Calculated properties

Task: estimate the r²SCAN+SOC result for a (10$\bar{1}$0)-oriented film of TiReSi (about 8 Å thick (on the ordered crystal's own axes), with Mo for the outermost Re).
Answer: work function 4.46 eV

Task: estimate the r2SCAN result for the (100) surface of C54 TiGe2 (Fddd) (3.7 Å film).
Answer: work function 4.06 eV

Q: What does r²SCAN+D3(BJ) give for the (110) PbGe$_5$ surface (C2/m) (8.0 Å film)?
A: The work function is 4.46 eV.

Task: estimate the PBEsol result for the (001) surface of AuCu2Sn (Cmcm) (6.6 Å film).
Answer: work function 4.65 eV

Task: estimate the RPBE result for the (001) surface of Pt (Fm-3m) (9.8 Å film).
Answer: work function 5.49 eV
As measured, Pt (fcc, Fm-3m) has a work function of 5.65 eV (298 K).

Q: What does LDA give for the (010) B$_2$NAs surface (C2/m) (4.0 Å film)?
A: The work function is 4.89 eV.

Q: What does LDA give for the (10$\bar{1}$1) SnSb$_2$S$_2$Te$_2$ surface (R$\bar{3}$m) (3.5 Å film) (remark: doubtful)?
A: The work function is 4.81 eV.

Task: estimate the LDA result for the (110) TaNbWC$_3$ surface (I4mm) (8.8 Å film).
Answer: work function 4.13 eV

Task: estimate the PBEsol result for a (001) film of Co (about 10 Å thick).
Answer: work function 4.79 eV

Q: What does optB88-vdW give for the (110) surface of TaNbC2 (P4/mmm) (8.9 Å film)?
A: The work function is 3.85 eV.

Q: What does PBEsol give for the (100) WP$_2$ surface (C2/m) (11.1 Å film)?
A: The work function is 4.72 eV.

Task: estimate the PBEsol result for the (001) surface of HfTi2V2N5 (Immm) (7.5 Å film).
Answer: work function 3.23 eV